First-principles data

Co2Fe3 (C2/m) | N12 | density of states within about 0.2 eV of the Fermi level: 0.887 states/eV per atom | spin polarisation near the Fermi level: -62.67 % | largest spin moment on one atom: 2.499 μB